DFT results

Ba$_{2}$ZrPbO$_{6}$ [P4/mmm, no. 123] by PBE (remark: doubtful) -> hole conductivity effective mass (directional harmonic mean) 1.999 mₑ
Cs$_{3}$Rb$_{5}$Pb$_{2}$Cl$_{12}$ [R32, no. 155] by PBE -> hole conductivity effective mass (directional harmonic mean) 3.760 mₑ, ΔH$_{mix}$ relative to Cs$_{4}$PbCl$_{6}$ (R$\bar{3}$c) and Rb$_{4}$PbCl$_{6}$ (R$\bar{3}$c) -1.517 meV/atom
SiGeC4N8 [P-43m] by PBE (remark: doubtful) -> hole conductivity effective mass (directional harmonic mean) 1.082 mₑ
Ge8S4Te3Se [Cm] by revPBE -> hole conductivity effective mass (directional harmonic mean) 0.228 mₑ
ScGe$_{2}$SbSe$_{5}$ [P3m1, no. 156] by LDA -> hole conductivity effective mass (directional harmonic mean) 0.729 mₑ
Li$_{2}$NbBiO$_{6}$ [R$\bar{3}$, no. 148] by PBE -> hole conductivity effective mass (directional harmonic mean) 2.130 mₑ
BaSrZrTiO6 [F-43m] by PBE (remark: doubtful) -> hole conductivity effective mass (directional harmonic mean) 1.175 mₑ
WMo$_{3}$Te$_{5}$Se$_{3}$ [Pm, no. 6] by rev-vdW-DF2 -> hole conductivity effective mass (directional harmonic mean) 1.713 mₑ
Y$_{4}$ScInN$_{6}$ [Cm, no. 8] by PBE -> hole conductivity effective mass (directional harmonic mean) 0.578 mₑ, ΔH$_{mix}$ relative to Sc$_{5}$InN$_{6}$ (C2/m) and Y$_{5}$InN$_{6}$ (C2/m) 24.53 meV/atom
Mg$_{4}$Ti$_{2}$SiGeO$_{12}$ [R3, no. 146] by r²SCAN -> hole conductivity effective mass (directional harmonic mean) 1.638 mₑ
Li$_{2}$SeO$_{4}$ (lithium selenate) [P2$_{1}$/c, no. 14] by r2SCAN+rVV10 (remark: doubtful) -> hole conductivity effective mass (directional harmonic mean) 6.522 mₑ
Ge$_{4}$SnSiN$_{8}$ [Pm, no. 6] by PBE -> hole conductivity effective mass (directional harmonic mean) 1.667 mₑ, ΔH$_{mix}$ relative to Ge$_{2}$SiN$_{4}$ (Pm) and Ge$_{2}$SnN$_{4}$ (Pm) 32.58 meV/atom
In2AlGaS6 [R3] by LDA -> hole conductivity effective mass (directional harmonic mean) 0.619 mₑ, G$_{VRH}$ 33.57 GPa, E$_{VRH}$ 90.01 GPa, frequency of the highest optical mode at Γ in the computed cell 371.3 cm⁻¹, ΔH$_{mix}$ relative to InGaS$_{3}$ (R32) and InAlS$_{3}$ (R32) -1.132 meV/atom, Voigt-Reuss-Hill Poisson ratio ν$_{VRH}$ 0.341
GaAl$_{3}$B$_{2}$As$_{6}$ [Cm, no. 8] by WC -> hole conductivity effective mass (directional harmonic mean) 0.196 mₑ
Na$_{3}$BiO$_{4}$ [P2/c, no. 13] by LAK (remark: doubtful) -> hole conductivity effective mass (directional harmonic mean) 3.497 mₑ
YTaCl₈ [P2, No. 3] by LDA (remark: doubtful) -> hole conductivity effective mass (directional harmonic mean) 2.353 mₑ
Cd$_{2}$AlGa$_{3}$Se$_{8}$ [C2, no. 5] by LDA -> hole conductivity effective mass (directional harmonic mean) 0.325 mₑ
Hf$_{3}$SeS$_{5}$ [P31m, no. 157] by PBE -> hole conductivity effective mass (directional harmonic mean) 0.585 mₑ
Cd$_{2}$Zn$_{2}$Se$_{3}$S [Fmm2, no. 42] by PBE -> hole conductivity effective mass (directional harmonic mean) 0.213 mₑ, ΔH$_{mix}$ relative to CdZnS$_{2}$ (P$\bar{4}$m2) and CdZnSe$_{2}$ (P$\bar{4}$m2) 3.795 meV/atom
Li$_{6}$La$_{2}$C$_{2}$SeS [Cm, no. 8] by AM05 (remark: doubtful) -> hole conductivity effective mass (directional harmonic mean) 1.187 mₑ
Sc2AlInSi4O14 [C2] by r²SCAN -> hole conductivity effective mass (directional harmonic mean) 2.692 mₑ, ΔH$_{mix}$ relative to ScInSi$_{2}$O$_{7}$ (C2) and ScAlSi$_{2}$O$_{7}$ (C2) 14.89 meV/atom
InAlO$_{3}$ [R3c, no. 161] by PBE (remark: doubtful) -> hole conductivity effective mass (directional harmonic mean) 2.664 mₑ
CdMg$_{2}$ZnSe$_{2}$Te$_{2}$ [Cmm2, no. 35] by PBE -> hole conductivity effective mass (directional harmonic mean) 0.315 mₑ, G$_{VRH}$ 15.78 GPa, E$_{VRH}$ 41.98 GPa, frequency of the highest optical mode at Γ in the computed cell 265.9 cm⁻¹, ΔH$_{mix}$ relative to CdZn$_{3}$Se$_{2}$Te$_{2}$ (Cmm2) and CdMg$_{3}$Se$_{2}$Te$_{2}$ (Cmm2) 5.149 meV/atom, Voigt-Reuss-Hill Poisson ratio ν$_{VRH}$ 0.330
Li$_{4}$Ge$_{2}$Se$_{5}$S [P1, no. 1] by AM05 (remark: doubtful) -> hole conductivity effective mass (directional harmonic mean) 0.652 mₑ